{"formula": "C15 ZrCr2", "sg": "Fd-3m", "xc": "GGA-PBEsol", "softest optical mode frequency at q = 0 (negative if unstable) [cm⁻¹]": 189.4}
{"formula": "Mg2Pd", "sg": "P-3m1", "xc": "GGA-PBEsol", "softest optical mode frequency at q = 0 (negative if unstable) [cm⁻¹]": 59.04}
{"formula": "CdHgSeTe", "sg": "P3m1", "xc": "GGA-PBEsol", "bulk modulus [GPa]": 45}
{"formula": "KNaAu2S2", "sg": "Amm2", "xc": "r²SCAN", "electron effective mass [mₑ]": 0.62}
{"formula": "MoCu2Al", "sg": "P2/m", "xc": "GGA-PBEsol", "atomic volume [Å³ per atom]": 13.4}
{"formula": "Ba2AuO2Br", "sg": "R-3m", "xc": "r²SCAN", "static dielectric constant κ": 8.4}
{"formula": "Sr2Ni2GaGe", "sg": "P4mm", "xc": "r²SCAN-L", "E_form [eV per atom]": -0.42}
{"formula": "TiSnTaS6", "sg": "P3m1", "xc": "LDA", "average DOS within approximately ±0.2 eV of the Fermi level [states/eV per atom]": 0.323}
{"formula": "Al6PAs5", "sg": "C222", "case": "ε_biax = +1.5% in the (001) plane", "xc": "DD-r²SCANH", "computed bandgap energy [eV]": 2.11}
{"formula": "HfZrNiS4", "sg": "Cm", "case": "+2% biaxial strain in the (001) plane, other dimensions held", "xc": "GGA-PBEsol", "remark": "without LO-TO splitting", "ω_max(Γ) [cm⁻¹]": 373}
{"formula": "HfV5C3N3", "sg": "P3m1", "xc": "GGA-PBEsol", "elastic tensor component C33 [GPa]": 609.5, "elastic tensor component C44 [GPa]": 114.6, "Poisson's ratio (Voigt–Reuss–Hill average)": 0.281, "isotropic aggregate V_P [km s⁻¹]": 8.155, "aggregate shear-wave velocity V_S [km s⁻¹]": 4.499, "Θ_D (elastic) [K]": 714.9}
{"formula": "Hf2C", "sg": "P-31m", "case": "on the lattice of Ta2C", "xc": "r²SCAN", "softest optical mode frequency at q = 0 (negative if unstable) [cm⁻¹]": 65.09}
{"formula": "La2InGa3Al4", "sg": "Amm2", "xc": "HSE06", "computed bandgap energy [eV]": 0.00}
{"formula": "BeHgS2", "sg": "Pmn21", "xc": "GGA-PBEsol", "softest optical mode frequency at q = 0 (negative if unstable) [cm⁻¹]": 26.98}
{"formula": "Fe2CoGe", "sg": "P4/mmm", "xc": "MACE-MPA-0 (machine-learned potential)", "atomic volume [Å³ per atom]": 11.9}
{"formula": "B4PAs2Sb", "sg": "Pmm2", "xc": "r²SCAN", "E_form [eV per atom]": -0.02}